First-principles data

LAK on r2SCAN geometries predicts that In-doped 4H-SiC (P6₃mc, 3.0×10²¹ cm⁻³, 6.25% of C sites substituted) (r2SCAN cell dimensions of the dopant-free crystal, periodic neutral dopants, h site 4-fold coordinated by Si, local point group 3m, spin-orbit effects excluded) (remark: not checked against measurements; another form is close in energy, and other methods may prefer it) has a magnetic moment per dopant of 0.20 μB, a magnetic moment on In of 0.05 μB and a magnetic moment on In's neighbors of 0.03 μB.